[DFT (r2SCAN)] Ga4N3As (space group P3m1), -3% uniaxial strain along [1-100]: V/N = 13.6 Å³/atom